DFT (PBEsol) run on Al₂PtRh in Pmmm, #47 finished: density of states N(E) averaged over approximately E_F ± 0.2 eV = 0.281 states/eV per atom, mean magnitude of the group velocity on the Fermi surface = 7.683 10⁵ m/s, Hill shear modulus = 73.24 GPa, Hill-averaged Young's modulus = 196.6 GPa, Drude plasma energy ħω_p averaged over directions = 6.538 eV, directionally averaged resistivity–mean free path product = 11.01 10⁻¹⁶ Ω m²